Compound	System	Method	Remark	Sc 2p binding energy shift from the defect-free crystal in the initial-state approximation, for one atom 2.6 Å from the defect centre (lower value of 2 site types at this distance) [eV]	Initial-state Sc 2p core-level binding energy shift relative to the pristine crystal for an atom 2.6 Å from the defect center (higher value of 2 inequivalent site types at that distance) [eV]	ΔEB(Sc 2p) w.r.t. perfect bulk (initial-state approx., 1 atom, 2.9 Å from defect center) [eV]	ΔEB(Sc 2p) w.r.t. perfect bulk (initial-state approx., 1 atom, 3.3 Å from defect center) [eV]	ΔEB(Sc 2p) w.r.t. perfect bulk (initial-state approx., 1 atom, 3.6 Å from defect center) [eV]	ΔEB(Sc 2p) w.r.t. perfect bulk (initial-state approx., 1 atom, 3.7 Å from defect center) [eV]
cubic Sc2O3	(V_O–Zr_Sc) defect complex, charge +1, on the Sc site with 6 O at 2.08 to 2.16 Å	r2SCAN	such values missed their lab check, which had only other elements	0.01	0.16	0.21	0.31	0.29	0.26